Calculated properties

adsorbed C atom on O-precovered Ir(211), O precoverage 3.7 × 10¹⁴ cm⁻², in-plane cell area 1.09 nm²
functional: rev-vdW-DF2
shortest C–Ir bond length between adsorbate and surface: 2.00 Å